Computed values

NiAs-type CuSn, uniaxial strain ε = -2% along [0001] | SevenNet-0 (machine-learned potential) | energy relative to the unstrained structure: 2.029 meV atom⁻¹ | uniaxial tensile stress (negative in compression): -1.731 GPa